Computed values

Task: estimate the HSE06 result for V(Ag)^{×} (site 2 of 2) in triclinic SrAg2SnS3Se (P1) (32 atoms per supercell).
Answer: calculated max. energy gap near E_F 1.141 eV and calculated E_gap (HOMO-LUMO) 0.000 eV

Q: What does rVV10 give for Mg2Cd2STe3 (P1)?
A: The calculated max. energy gap near E_F is 1.011 eV and the calculated E_gap (HOMO-LUMO) is 1.011 eV.

Task: estimate the HSE06 result for monoclinic K2Te5 (C2/m).
Answer: calculated max. energy gap near E_F 0.810 eV and calculated E_gap (HOMO-LUMO) 0.810 eV

Q: What does r²SCAN+D3(BJ)-ATM give for a neutral Hf interstitial in MgY2HfO6 (R3) (40-atom cell)?
A: The calculated max. energy gap near E_F is 3.662 eV and the calculated E_gap (HOMO-LUMO) is 0.666 eV.

Q: What does TASK give for Sn substituting for Si in Ge3Si (Pmmn) (25% Sn)?
A: The calculated max. energy gap near E_F is 0.593 eV and the calculated E_gap (HOMO-LUMO) is 0.593 eV.

Q: What does r²SCAN give for I(Cl) in cubic Fr2PtCl6 (Fm-3m) (1-in-24 replacement)?
A: The calculated max. energy gap near E_F is 1.790 eV and the calculated E_gap (HOMO-LUMO) is 1.790 eV.

Q: What does PBEsol give for P(O) in delafossite copper aluminum oxide (R-3m) (1-in-14 replacement)?
A: The calculated max. energy gap near E_F is 1.227 eV and the calculated E_gap (HOMO-LUMO) is 0.000 eV.

Q: What does r²SCAN give for a neutral Pb vacancy (site 3 of 3) in Pb4SeTe3 (Pmmm) (32-atom cell) (remark: doubtful: the moment doesn't fit the electron count, so bands are partly filled on this k-mesh)?
A: The calculated max. energy gap near E_F is 0.589 eV and the calculated E_gap (HOMO-LUMO) is 0.000 eV.